Computed values

Formula  Symmetry  Case  Theory  Remark  Result
CoFeGa  P63/mmc  -  DFT (PBEsol)  -  total magnetic moment per atom 1.05 μB per atom
MgGeAs2 (magnesium germanium arsenide)  I-42d  +2.4% (100) biaxial strain  PBE0-1/3  -  computed lowest direct bandgap 2.463 eV
Ba2PtNiSe6  Fm-3m  -  DFT (PBEsol)  -  cell volume per atom 23.7 Å3/atom
HfTaS3Te  P3m1  -  DFT (LDA)  doubtful  density of electronic states g(E) within roughly 0.2 eV on either side of the Fermi level 0.519 states/eV per atom
Mo2Se4Te2V  P3m1  lattice fixed to that of NbMo2Se4Te2  rev-vdW-DF2  -  total magnetic moment per atom 0.10 μB per atom
AuCrNNi2  P4/mmm  -  DFT (PBEsol)  not the ground state  incompressibility 220 GPa
Cd2InNaS4  Cm  -  MACE-MPA-0 (machine-learned potential)  -  cell volume per atom 26.9 Å3/atom
Sn2Si2CGe3  Cmm2  +3% shear strain between [001] and [010]  vdW-DF-C09  -  density of electronic states g(E) within roughly 0.2 eV on either side of the Fermi level 0.150 states/eV per atom
Cd5SSeTe3  R3m  +1.5% (0001) biaxial strain  DFT (PBEsol)  -  cell volume per atom 31.5 Å3/atom
B4FeNi7  Cmm2  -  DFT (PBEsol)  -  cell volume per atom 8.5 Å3/atom
Ag2BiNi6SbSn4  P1  -  DFT (r2SCAN)  -  cell volume per atom 17.7 Å3/atom
AgAu4Ca2Sn3  P-4m2  lattice fixed to that of Sr2Au4AgSn3  PBEsol+U  -  density of electronic states g(E) within roughly 0.2 eV on either side of the Fermi level 0.365 states/eV per atom
C18H12ClN3O3  P-1  -  SevenNet-0+D3(BJ) (machine-learned potential)  -  softest optical mode frequency at q = 0 (negative if unstable) 27.92 cm-1
Al4CoRu3  I4/mmm  +1.5% (110) biaxial strain  hybrid DFT (HSE06)  -  density of electronic states g(E) within roughly 0.2 eV on either side of the Fermi level 0.372 states/eV per atom
In2B4PSb5  P3m1  -  r2SCAN+rVV10  -  cell volume per atom 21.5 Å3/atom
AsGaHNa  P63mc  lattice fixed to that of NaGaPH  DSH  -  strong-absorption onset (α = 10 μm⁻¹) 3.820 eV; reflectance at 589 nm 20.76 %; refractive index n (λ = 589 nm) 2.674; extinction coefficient at 589 nm 0.000; refractive index n (λ = 193 nm) 1.970; extinction coefficient at 193 nm 2.039